DFT results

DFT (PBEsol) gives interstitial hydrogen (H_i) in 4H-silicon carbide (at the energy minimum of the migration path) (remark: a rival form or path lies close; not checked against measurements) a relaxation volume (charge -1, Fermi level at the valence band top) of 2.5 Å³ and a relaxation volume (charge -1, Fermi level at the conduction band bottom) of 2.3 Å³.